| formula | case | method | remark | EB(Zr 3d5/2) (adsorbate-free surface E_vac = 0, calibrated to one experimental line) [eV] |
|---|---|---|---|---|
| (-111)-oriented monoclinic ZrO₂ after surface hydroxylation (4.5 × 10¹⁴ OH/cm² in bridging sites) | surface Zr atom (bonded to 6 O, and to I of the adsorbate; 1.7 Å below the adsorbate-free surface's top heavy atom) beside reacted HI (split into I (on Zr) and H (on O)), surface coverage 0.75 nm⁻² | HSE06 ΔSCF on r²SCAN+rVV10 geometries | its lab check passed, but had no case like this; its calibration, in a metal, may not carry over; other products may be lower; less sure for a transition metal in a compound | 186.16 |